Task: estimate the r²SCAN+rVV10 result for Mo3 S6 Se2 W1 in P-6m2, #187 (at 600 K).
Answer: cubic forces at classical thermal displacements percent of harmonic 17, four phonon percent of heat carrying phonons scattering 6 and tunnelling percent of conductivity 0.00

Task: estimate the r²SCAN+U result for bismuth cobalt ruthenium oxide (BiCoRuO6) in P312, #149 (at 300 K).
Answer: cubic forces at classical thermal displacements percent of harmonic 16, four phonon percent of heat carrying phonons scattering 8 and tunnelling percent of conductivity 6

Q: What does r²SCAN+rVV10 give for strontium lanthanum selenide (SrLa2Se4) in I-42d, #122 (at 300 K)?
A: The cubic forces at classical thermal displacements percent of harmonic is 16, the four phonon percent of heat carrying phonons scattering is 7 and the tunnelling percent of conductivity is 12.

Q: What does r²SCAN give for As1 Ir1 Te1 in P213, #198 (at 300 K)?
A: The cubic forces at classical thermal displacements percent of harmonic is 11, the four phonon percent of heat carrying phonons scattering is 2 and the tunnelling percent of conductivity is 0.00.

Q: What does r²SCAN+U give for CaV(CO3)2 in R-3 (at 300 K)?
A: The cubic forces at classical thermal displacements percent of harmonic is 13, the four phonon percent of heat carrying phonons scattering is 14 and the tunnelling percent of conductivity is 5.

Task: estimate the r²SCAN result for F2 Ga2 Ge1 O4 in Pnma, #62 (at 300 K).
Answer: cubic forces at classical thermal displacements percent of harmonic 14, four phonon percent of heat carrying phonons scattering 4 and tunnelling percent of conductivity 4

Q: What does r²SCAN+U give for SrW2O6 in C2/m (at 600 K)?
A: The cubic forces at classical thermal displacements percent of harmonic is 22, the four phonon percent of heat carrying phonons scattering is 11 and the tunnelling percent of conductivity is 15.

Q: What does r²SCAN+rVV10 give for As4 Ca3 P2 Sr3 in P-62m, #189 (at 300 K)?
A: The cubic forces at classical thermal displacements percent of harmonic is 20, the four phonon percent of heat carrying phonons scattering is 4 and the tunnelling percent of conductivity is 4.

Q: What does r²SCAN+rVV10 give for cesium thulium cobalt sulfide (CsTmCoS3) in Cmcm, #63 (at 600 K)?
A: The cubic forces at classical thermal displacements percent of harmonic is 28, the four phonon percent of heat carrying phonons scattering is 21 and the tunnelling percent of conductivity is 9.

Q: What does r²SCAN give for NaMgH3 in Pnma (at 300 K)?
A: The cubic forces at classical thermal displacements percent of harmonic is 21, the four phonon percent of heat carrying phonons scattering is 13 and the tunnelling percent of conductivity is 8.

Q: What does r²SCAN give for B1 Br1 Mg2 N2 in C2/c, #15 (at 300 K)?
A: The cubic forces at classical thermal displacements percent of harmonic is 15, the four phonon percent of heat carrying phonons scattering is 18 and the tunnelling percent of conductivity is 6.

Task: estimate the r²SCAN+rVV10 result for As1 Sb1 Sn1 Zn1 in R3m, #160 (at 300 K).
Answer: cubic forces at classical thermal displacements percent of harmonic 18, four phonon percent of heat carrying phonons scattering 14 and tunnelling percent of conductivity 0.00

Task: estimate the r²SCAN+rVV10 result for K2VAs2 in Ibam (at 300 K).
Answer: cubic forces at classical thermal displacements percent of harmonic 21, four phonon percent of heat carrying phonons scattering 11 and tunnelling percent of conductivity 5

Q: What does r²SCAN give for alpha-Co2Si (at 300 K)?
A: The cubic forces at classical thermal displacements percent of harmonic is 16, the four phonon percent of heat carrying phonons scattering is 5 and the tunnelling percent of conductivity is 4.

Task: estimate the r²SCAN result for scandium iridium oxide (Sc6IrO12) in R-3, #148 (at 300 K).
Answer: cubic forces at classical thermal displacements percent of harmonic 15, four phonon percent of heat carrying phonons scattering 15 and tunnelling percent of conductivity 12

Task: estimate the r²SCAN result for TiTe3O8 in Ia-3 (at 300 K).
Answer: cubic forces at classical thermal displacements percent of harmonic 14, four phonon percent of heat carrying phonons scattering 16 and tunnelling percent of conductivity 57